Computed values

compound & symmetry & case & theory & ionization potential [eV] \\
\hline
SnGe & P21 & (001) surface, 15.1 Å film, hydrogen-capped & HSE06 & 5.1 \\
KNa₂VO₄ & - & slab model of the (100) surface, ~14 Å thick, indexed on the ordered crystal's axes, outermost O replaced by S & vdW-DF3-opt2 & 6.5 \\
Sr2AuN & R-3m & (11-20) surface, 3.8 Å film & PBEsol & 2.7 \\
Rb2PdF6 & Fm-3m & (111) surface, 14.8 Å film & sX-LDA & 9.9 \\